{"compound": "amorphous form of InGaZnO4", "system": "O atom (bonded to 1 Ga and 2 Zn; 3.73 Å from the defect) at interstitial H (charge +1; as a hydroxyl; nearest metals Ga at 2.4 Å, Zn at 2.6 Å, Ga at 2.6 Å, Ga at 3.1 Å and Zn at 3.1 Å)", "method": "r2SCAN meta-GGA", "remark": "not checked against measurements; a learned potential made the glass; without the cell's charged background, about 0.2 eV higher per unit of positive charge; with the core hole its sign may differ", "initial-state ΔBE(O 1s) vs. the O mean in the defect-free film [eV]": -0.22, "initial-state contribution to the O 1s binding energy shift, referenced to the same atom with no defect present [eV]": -0.04}